optB88-vdW//rev-vdW-DF2 gives SiCl2I2* → SiCl2I* + I* on the Si-terminated (10-11) surface of hexagonal MoSi2 (remark: the same calculation in rev-vdW-DF2 missed its lab check; the surface itself rearranges) an activation barrier relative to the adsorbed reactant of 0.47 eV and a transition-state energy relative to the gas-phase reactant of -0.30 eV.

RPBE//rev-vdW-DF2 predicts that the reaction Mo(PF3)3* → Mo(PF3)2* + PF3* on Mo(110) (remark: the saddle is mainly another motion than the bond's breaking) has an activation barrier relative to the adsorbed reactant of 0.15 eV.

rev-vdW-DF2 gives the reaction Rh(CH2CCH2)* → Rh* + CH2CCH2* on Si-terminated MnP-type RhSi(011) (axes b < a < c) (remark: this method missed its lab check; a much lower path may exist) an activation barrier relative to the adsorbed reactant of 1.20 eV.

rev-vdW-DF2 gives the conversion of adsorbed Ti(NH2)I3 to adsorbed Ti(HI)(NH)I2 on the N/Ti-terminated TiN(100) surface (remark: this method missed its lab check) an activation barrier relative to the adsorbed reactant of 2.46 eV.

r2SCAN+rVV10//rev-vdW-DF2 predicts that the decomposition of C2H4* to CH2CH* + H* over Al/Sc-terminated Al3Sc(111) in the presence of preadsorbed atomic nitrogen (13.8 atoms/nm²) (simulation cell of 1.16 nm² in the surface plane) (remark: the same calculation in rev-vdW-DF2 missed its lab check on clean surfaces' barriers; the surface itself rearranges; the layer rearranges into a lower form than its reference; the layer has a lower arrangement that the search missed; the barrier may be too high, as the path starts above the reactants' lowest state; counts from the reactant's rearranged layer; the top may be too high, as its layer is in a higher form than the reactant's; the layer is metastable) has an activation barrier relative to the adsorbed reactant of 2.05 eV.

r2SCAN+rVV10//rev-vdW-DF2 predicts that the reaction CH3NC(CH3)O* → CH3C(O)NCH2* + H* on Ru(0001) (remark: the same calculation in rev-vdW-DF2 missed its lab check) has an activation barrier relative to the adsorbed reactant of 0.54 eV.

r2SCAN+rVV10//rev-vdW-DF2 predicts that splitting of Si(CH3)2* into co-products SiCH3* and CH3* on the (110) face of tungsten (remark: the same calculation in rev-vdW-DF2 missed its lab check) has an activation barrier relative to the adsorbed reactant of 0.16 eV.

optB88-vdW//rev-vdW-DF2 gives *CH2NH2 → *CHNH2 + *H on theta-CuAl2(001) (Al-terminated) (remark: the same calculation in rev-vdW-DF2 missed its lab check) an activation barrier relative to the adsorbed reactant of 1.50 eV.